GGA-PBEsol predicts that the (110) face of NbTiHfN₃ (I4mm) (6.6 Å thick layer) has a density of states within about 0.2 eV of the Fermi level of 0.456 states/eV per atom.
GGA-PBE gives the (110) face of PtMg₂Li (Fm-3m) (11.3 Å thick layer) a density of states within about 0.2 eV of the Fermi level of 0.389 states/eV per atom.
r²SCAN gives the (001) surface of CuAl4 (C2/m) (5.9 Å film) a density of states within about 0.2 eV of the Fermi level of 0.379 states/eV per atom.
r²SCAN predicts that the (11-20) surface of WMoN2 (P3m1) (8.7 Å film) has a density of states within about 0.2 eV of the Fermi level of 0.525 states/eV per atom.
r²SCAN gives a (110) film of Ta (about 14 Å thick, with Mo for the outermost Ta) a density of states within about 0.2 eV of the Fermi level of 1.135 states/eV per atom.
LDA gives the (101) face of Al₃Cu₂ (I4/mmm) (8.2 Å thick layer) a density of states within about 0.2 eV of the Fermi level of 0.379 states/eV per atom.
GGA-PBE predicts that the (100) face of orthorhombic platinum monosilicide (11.3 Å thick layer) has a density of states within about 0.2 eV of the Fermi level of 0.291 states/eV per atom.
r²SCAN predicts that the (111) face of Ir₃V (Pm-3m) (4.4 Å thick layer) has a density of states within about 0.2 eV of the Fermi level of 1.187 states/eV per atom.